DFT results

non-crystalline In$_2$O$_3$, In atom (with a share of the trapped electrons; neighbours O at 2.18, 2.25, 2.25 and 2.26 Å; nearest metal In at 3.08 Å; 1.91 Å from the defect) at an O vacancy holding one H (charge -1; as H on metal; the missing O was bonded to 3 In; nearest metals In at 1.8 Å, In at 1.9 Å, In at 2.2 Å, In at 3.5 Å and In at 3.5 Å) by r2SCAN ΔSCF (remark: not checked against measurements; a learned potential made the glass; it may ionize in a larger cell; metals trap two of the electrons, and in HSE06 such forms are almost never as stable as charge +1; without the cell's charged background, about 0.2 eV higher per unit of positive charge) -> In 3d BE shift vs. mean In BE of the defect-free film -0.50 eV
low-density non-crystalline InGaZnO$_4$ (mass density 4.75 g/cm³), In atom (with a share of the trapped electrons; neighbours O at 2.10, 2.14 and 2.21 Å; nearest metal Zn at 2.63 Å; 4.96 Å from the defect) at interstitial H (charge -1; as a hydroxyl; nearest metals Zn at 2.4 Å, In at 2.7 Å, Ga at 3.0 Å, Zn at 3.4 Å and Zn at 4.0 Å) by LAK ΔSCF on r2SCAN geometries (remark: not checked against measurements; a learned potential made the glass; metals trap two of the electrons, and in HSE06 such forms are almost never as stable as charge +1; includes a lasting rearrangement of the glass; without the cell's charged background, about 0.2 eV higher per unit of positive charge) -> In 3d BE shift vs. mean In BE of the defect-free film -0.53 eV
amorphous In-Ga oxide (In:Ga = 1:1), In atom (neighbours O at 2.01, 2.11, 2.14, 2.16, 2.29 and 2.45 Å; nearest metal Ga at 3.10 Å; 2.45 Å from the defect) at an O vacancy (charge +2; the missing O was bonded to 1 In and 2 Ga; nearest metals Ga at 1.9 Å, In at 2.5 Å, Ga at 2.7 Å, In at 3.4 Å and Ga at 3.5 Å) by HSE06 ΔSCF on r2SCAN geometries (remark: not checked against measurements; a learned potential made the glass; includes a lasting rearrangement of the glass; without the cell's charged background, about 0.2 eV higher per unit of positive charge) -> In 3d BE shift vs. mean In BE of the defect-free film 0.16 eV
amorphous indium gallium zinc oxide with an atomic ratio of In:Ga:Zn = 1:1:2, metal with a share of the trapped electrons at interstitial H (charge -1; with two electrons trapped on metals) by r2SCAN ΔSCF (remark: not checked against measurements; a learned potential made the glass; without the cell's charged background, about 0.2 eV higher per unit of positive charge; some sites may ionize in a larger cell; some sites aren't minima in HSE06; most sites include a lasting rearrangement of the glass; most sites are probably less stable than at charge +1) -> mean In 3d core-level binding-energy shift over 20 In sites (relative to the In mean in the defect-free film) -0.44 eV, minimum In 3d core-level binding-energy shift over 20 In sites (relative to the In mean in the defect-free film) -1.05 eV, maximum ΔE$_B$(In 3d) over 20 In-occupied sites, referenced to the mean for In in the defect-free film 0.01 eV, mean In 3d core-level binding-energy shift over the 8 sites bonded to 3 O (relative to the In mean in the defect-free film) -0.42 eV, mean In 3d core-level binding-energy shift over the 9 sites bonded to 4 O (relative to the In mean in the defect-free film) -0.47 eV, mean In 3d core-level binding-energy shift over the 3 sites bonded to 5 O (relative to the In mean in the defect-free film) -0.40 eV
amorphous indium gallium zinc oxide with an atomic ratio of In:Ga:Zn = 10:1:1, nearest metal to an H on metal at an O vacancy holding two H (charge +2) by HSE06 ΔSCF on r2SCAN geometries (remark: not checked against measurements; a learned potential made the glass; without the cell's charged background, about 0.2 eV higher per unit of positive charge) -> mean In 3d core-level binding-energy shift over 4 In sites (relative to the In mean in the defect-free film) 0.34 eV, minimum In 3d core-level binding-energy shift over 4 In sites (relative to the In mean in the defect-free film) 0.21 eV, maximum ΔE$_B$(In 3d) over 4 In-occupied sites, referenced to the mean for In in the defect-free film 0.69 eV
amorphous In-Ga-Zn oxide (In:Ga:Zn = 4:1:1), In atom (neighbours O at 2.06, 2.08, 2.09, 2.23 and 2.24 Å; nearest metal Zn at 3.21 Å; 2.33 Å from the defect) at an O vacancy (charge +2; the missing O was bonded to 2 In, 1 Ga and 1 Zn; nearest metals Ga at 2.3 Å, In at 2.3 Å, In at 2.5 Å, Zn at 2.7 Å and In at 3.6 Å) by HSE06 ΔSCF on r2SCAN geometries (remark: not checked against measurements; a learned potential made the glass; includes a lasting rearrangement of the glass; without the cell's charged background, about 0.2 eV higher per unit of positive charge) -> In 3d BE shift vs. mean In BE of the defect-free film 0.07 eV
amorphous indium gallium zinc oxide with an atomic ratio of In:Ga:Zn = 3:2:1, In atom (with a share of the trapped electrons; neighbours O at 2.10, 2.13, 2.35 and 2.41 Å; nearest metal In at 2.89 Å; 2.85 Å from the defect) at interstitial H (charge -1; as a hydroxyl; nearest metals Zn at 2.3 Å, In at 2.5 Å, Ga at 2.6 Å, In at 2.8 Å and In at 3.4 Å) by HSE06 ΔSCF on r2SCAN geometries (remark: not checked against measurements; a learned potential made the glass; it may ionize in a larger cell; metals trap two of the electrons, and in HSE06 such forms are almost never as stable as charge +1; without the cell's charged background, about 0.2 eV higher per unit of positive charge) -> In 3d BE shift vs. mean In BE of the defect-free film -0.96 eV
amorphous indium gallium zinc oxide with an atomic ratio of In:Ga:Zn = 2:1:1, In atom (with a share of the trapped electrons; neighbours O at 2.12, 2.19, 2.26 and 2.32 Å; nearest metal Ga at 2.67 Å; 1.79 Å from the defect) at an O vacancy (charge 0; the missing O was bonded to 3 In and 1 Ga; nearest metals In at 1.8 Å, Ga at 1.9 Å, In at 2.6 Å, In at 3.4 Å and In at 3.6 Å) by LAK ΔSCF on r2SCAN geometries (remark: not checked against measurements; a learned potential made the glass) -> In 3d BE shift vs. mean In BE of the defect-free film -0.37 eV
amorphous indium gallium zinc oxide with an atomic ratio of In:Ga:Zn = 2:2:1, In atom (with a share of the trapped electrons; neighbours O at 2.16, 2.17, 2.26 and 2.27 Å; nearest metal In at 2.79 Å; 3.98 Å from the defect) at interstitial H (charge -1; as a hydroxyl; nearest metals Zn at 2.4 Å, Zn at 2.5 Å, In at 2.8 Å, In at 2.9 Å and In at 2.9 Å) by r2SCAN ΔSCF (remark: not checked against measurements; a learned potential made the glass; metals trap two of the electrons, and in HSE06 such forms are almost never as stable as charge +1; includes a lasting rearrangement of the glass; without the cell's charged background, about 0.2 eV higher per unit of positive charge) -> In 3d BE shift vs. mean In BE of the defect-free film -0.42 eV
amorphous indium gallium zinc oxide with an atomic ratio of In:Ga:Zn = 3:1:2, In atom (with a share of the trapped electrons; neighbours O at 2.18, 2.18, 2.25, 2.38 and 2.52 Å; nearest metal Zn at 3.23 Å; 5.09 Å from the defect) at interstitial H (charge -1; as a hydroxyl; nearest metals Ga at 2.5 Å, In at 2.8 Å, Zn at 2.8 Å, Zn at 3.2 Å and Ga at 3.3 Å) by HSE06 ΔSCF on r2SCAN geometries (remark: not checked against measurements; a learned potential made the glass; it may ionize in a larger cell; metals trap two of the electrons, and in HSE06 such forms are almost never as stable as charge +1; without the cell's charged background, about 0.2 eV higher per unit of positive charge) -> In 3d BE shift vs. mean In BE of the defect-free film -0.75 eV
amorphous indium-gallium oxide (3:1 In:Ga), In atom (neighbours O at 2.05, 2.11, 2.12, 2.20, 2.23 and 2.27 Å; nearest metal Ga at 2.85 Å; 2.73 Å from the defect) at interstitial H (charge +1; as a hydroxyl; nearest metals In at 2.5 Å, In at 2.7 Å, In at 2.7 Å, In at 2.9 Å and In at 3.0 Å) by r2SCAN ΔSCF (remark: not checked against measurements; a learned potential made the glass; includes a lasting rearrangement of the glass; without the cell's charged background, about 0.2 eV higher per unit of positive charge) -> In 3d BE shift vs. mean In BE of the defect-free film -0.44 eV
amorphous indium gallium zinc oxide with an atomic ratio of In:Ga:Zn = 5:1:6, In atom (with a share of the trapped electrons; neighbours O at 2.03, 2.04, 2.21 and 2.26 Å; nearest metal Zn at 3.10 Å; 2.18 Å from the defect) at an O vacancy (charge 0; the missing O was bonded to 4 In; nearest metals In at 1.5 Å, In at 2.1 Å, In at 2.2 Å, In at 2.6 Å and Zn at 3.7 Å) by r2SCAN ΔSCF (remark: not checked against measurements; a learned potential made the glass) -> In 3d BE shift vs. mean In BE of the defect-free film 0.16 eV
amorphous indium gallium zinc oxide with an atomic ratio of In:Ga:Zn = 1:3:2, In atom (neighbours O at 2.09, 2.10, 2.11, 2.17 and 2.18 Å; nearest metal Zn at 2.89 Å), pristine structure from quench run 4 by LAK ΔSCF on r2SCAN geometries (remark: not checked against measurements; a learned potential made the glass) -> In 3d BE shift vs. mean In BE of the defect-free film -0.21 eV
amorphous indium gallium zinc oxide with an atomic ratio of In:Ga:Zn = 2:1:2, In atom (with a share of the trapped electrons; neighbours O at 2.15, 2.19, 2.32, 2.44 and 2.61 Å; nearest metal In at 2.83 Å; 2.63 Å from the defect) at interstitial H (charge -1; as a hydroxyl; nearest metals Ga at 2.3 Å, In at 2.4 Å, In at 2.6 Å, Zn at 2.7 Å and In at 2.9 Å) by r2SCAN ΔSCF (remark: not checked against measurements; a learned potential made the glass; metals trap two of the electrons, and in HSE06 such forms are almost never as stable as charge +1; without the cell's charged background, about 0.2 eV higher per unit of positive charge) -> In 3d BE shift vs. mean In BE of the defect-free film -0.20 eV
amorphous indium-zinc oxide (5:1 In:Zn), In atom (with a share of the trapped electrons; neighbours O at 2.10, 2.19, 2.32, 2.34 and 2.47 Å; nearest metal In at 2.84 Å; 2.22 Å from the defect) at an O vacancy (charge 0; the missing O was bonded to 4 In; nearest metals In at 2.1 Å, In at 2.2 Å, In at 2.6 Å, In at 2.7 Å and Zn at 3.3 Å) by LAK ΔSCF on r2SCAN geometries (remark: not checked against measurements; a learned potential made the glass; the structure isn't a minimum in HSE06) -> In 3d BE shift vs. mean In BE of the defect-free film -0.23 eV
amorphous indium-zinc oxide (1:3 In:Zn), In atom (with a share of the trapped electrons; neighbours O at 2.20, 2.28, 2.29 and 2.31 Å; nearest metal Zn at 2.73 Å; 1.7 Å from the defect) at an O vacancy holding one H (charge -1; as H on metal; the missing O was bonded to 3 In and 1 Zn; nearest metals In at 1.7 Å, Zn at 2.0 Å, Zn at 2.2 Å, Zn at 2.7 Å and Zn at 3.0 Å) by HSE06 ΔSCF on r2SCAN geometries (remark: not checked against measurements; a learned potential made the glass; it may ionize in a larger cell; metals trap two of the electrons, and in HSE06 such forms are almost never as stable as charge +1; without the cell's charged background, about 0.2 eV higher per unit of positive charge) -> In 3d BE shift vs. mean In BE of the defect-free film -0.38 eV
amorphous In-Ga-Zn oxide (In:Ga:Zn = 1:2:1), In atom (neighbours O at 2.02, 2.05, 2.23, 2.29, 2.33 and 2.60 Å; nearest metal Ga at 3.24 Å; 2.66 Å from the defect) at interstitial H (charge +1; as a hydroxyl; nearest metals Ga at 2.5 Å, In at 2.7 Å, Zn at 2.7 Å, In at 2.9 Å and Ga at 2.9 Å) by HSE06 ΔSCF on r2SCAN geometries (remark: not checked against measurements; a learned potential made the glass; without the cell's charged background, about 0.2 eV higher per unit of positive charge) -> In 3d BE shift vs. mean In BE of the defect-free film 0.33 eV